Computed values

formula & space group & case & method & result \\
\hline
Cu$_2$SnGeTe$_4$ & Fmm2, no. 42 & keeping the Na$_2$SnGeTe$_4$ lattice & PBEsol & lowest optical phonon at the zone centre (negative if imaginary) -84.93 cm⁻¹ \\
LiHfRhGe & F$\bar{4}$3m, no. 216 & - & PET-OMAD-S (machine-learned potential) & lowest optical phonon at the zone centre (negative if imaginary) 165.2 cm⁻¹; mean lattice thermal conductivity at 300 K 8.833 W/(m K); mean lattice thermal conductivity at 300 K with a single isotope of each element 9.154 W/(m K) \\
SiGeN$_2$O & P1, no. 1 & biaxially strained by +1.5% in the (001) plane & PET-OMat-S (machine-learned potential) & lowest optical phonon at the zone centre (negative if imaginary) 146.1 cm⁻¹ \\
Hf$_2$ZrPb$_3$ & Cmmm, no. 65 & - & PET-OMat-S (machine-learned potential) & lowest optical phonon at the zone centre (negative if imaginary) 53.06 cm⁻¹ \\